Calculated properties

wurtzite GaN [P63mc], Be on Ga's site next to Mn on Ga's site, charge +1, Cs symmetry by DFT (r2SCAN) -> interatomic distance d_Be–N from the defect Be, averaged over 3 adjacent N atoms 1.742 Å, total magnetic moment (spin contribution) 2 Bohr magnetons